Computed values

We ran vdW-DF on a (100)-oriented Ir2 La1 Sc1 Ti1 surface (space group I$\bar{4}$m2) (thickness t = 6.4 Å) (remark: doubtful: it includes the strain energy of another functional's geometry) and found that its surface formation energy is 1.55 J m-2.
When a (010)-oriented Li2 Te3 U1 surface (space group C2/m) (thickness t = 19.1 Å) is calculated with PET-OMat-S+D3(BJ) (machine-learned potential), the surface formation energy is 1.02 J m-2.
We ran PBEsol on a (101)-oriented Mn1 Ru3 V2 surface (space group P4/mmm) (thickness t = 8.5 Å) (remark: not the ground state) and found that its surface formation energy is 3.04 J m-2.
When the (010) surface of Ba2CaNbO6 (space group C2/m) (8.9 Å film) is calculated with MACE-MPA-0 (machine-learned potential), the surface formation energy is 0.85 J m-2.